According to r2SCAN+rVV10, a free-standing (111) film of 5 cation layers cut from non-polar orthorhombic (Pbcn) Hf0.5Zr0.5O2 (indexed on a 4.9 × 5.7 × 5.2 Å cell, Hf and Zr in alternate planes, with 2 H2O taken up on each face per 48 Å² cell) (remark: not checked against measurements; sensitive to the arrangement of H) has a spacing between cation layers 1 and 2 (counted from the face with the higher vacuum level) of 3.055 Å, a spacing between cation layers 2 and 3 (counted from the face with the higher vacuum level) of 3.042 Å, a spacing between cation layers 3 and 4 (counted from the face with the higher vacuum level) of 3.042 Å and a spacing between cation layers 4 and 5 (counted from the face with the higher vacuum level) of 3.054 Å.

At the r2SCAN+rVV10 level, a slab model of the monoclinic ZrO2 (-101) surface (P21/c, free-standing, 8 cation layers) (after adsorption of 1 H2O per 35 Å² on each of the two surfaces) (remark: not checked against measurements) shows a spacing between cation layers 1 and 2 (counted from the surface, mean of both faces) of 1.869 Å, a spacing between cation layers 2 and 3 (counted from the surface, mean of both faces) of 2.058 Å, a spacing between cation layers 3 and 4 (counted from the surface, mean of both faces) of 1.994 Å and a spacing between cation layers 4 and 5 (counted from the surface, mean of both faces) of 1.985 Å.

According to r2SCAN+rVV10, a slab model of the monoclinic HfO2 (011) surface (P21/c, free-standing, 10 cation layers) (without adsorbed species) (remark: not checked against measurements) has a spacing between cation layers 1 and 2 (counted from the surface, mean of both faces) of 1.255 Å, a spacing between cation layers 2 and 3 (counted from the surface, mean of both faces) of 2.271 Å, a spacing between cation layers 3 and 4 (counted from the surface, mean of both faces) of 1.481 Å, a spacing between cation layers 4 and 5 (counted from the surface, mean of both faces) of 2.161 Å and a spacing between cation layers 5 and 6 (counted from the surface, mean of both faces) of 1.508 Å.